DFT results

crystal; space group; system; expt.; method; remark; result
BN; P63/mmc; -; BN (phase not stated): formation enthalpy = -59.97 kcal/mol (298 K, crystalline, fluorine bomb calorimetry); HSE; -; formation energy per atom -1.33 eV/atom
LiCu3Co6O12; No. 162; -; -; r²SCAN; -; formation energy per atom -1.21 eV/atom
Ge2BrF3; No. 19; -; -; HSE; -; "calculated minimum direct energy gap 4.47 eV; calculated band gap in the presence of spin-orbit coupling 4.43 eV"
Ca16Hf15TeO48; No. 1; -; -; HSE; -; calculated band-gap energy 5.04 eV
Be11PtSe12; No. 43; (100) slab; -; r²SCAN; -; surface energy γ 0.06 J m⁻²
BeIn15As15Se; No. 8; -; -; HSEsol; -; calculated band-gap energy 0.00 eV
calcite-type CrBO3; -; -; -; HSE; -; "highest magnetic moment on any atom 2.49 Bohr magnetons; volume magnetization μ0M 0.00 T; energy gain of the FM state over the most stable alternative spin configuration -2 meV per magnetic atom"
Al2Si2O7; No. 62; -; -; r²SCAN; -; r2SCAN high-frequency relative permittivity 2.27
Ni3Pt13Cu2; No. 157; (0001) slab; -; RPBE; on the second side of (0001), next to Pt; "DFT-RPBE O2 dissociation barrier starting from the gas-phase molecule 0.71 eV; RPBE transition-state energy for O2 dissociation 0.71 eV; RPBE energy of O2 fragments coadsorbed on neighboring sites -0.83 eV"
Mg2Ta2Mo3N8; No. 63; -; -; an optimally tuned hybrid (PBE-based); -; "short-range HFX fraction αSR (tuned) 5.4 %; second central moment of the Wannier function used in the tuning procedure 3.63 Å²"
BeGeSi29N40; No. 1; -; -; r²SCAN; -; net magnetic moment μ 0.00 μB per atom
1T-HfTe2; No. 164; spin polarization neglected; -; r²SCAN+rVV10; -; V/N 30.9 Å^3/atom
AgCuZnSiSe4; No. 82; -; -; HSE; -; V/N 22.9 Å^3/atom
FeSiTe3; No. 148; (0001) slab; -; r²SCAN+rVV10; -; surface energy γ 0.17 J m⁻²
CaAu2F12; No. 115; -; -; r²SCAN+rVV10; -; net magnetic moment μ 0.00 μB per atom
K3Ag3Bi2; No. 166; -; -; r²SCAN; -; r2SCAN high-frequency relative permittivity 9.02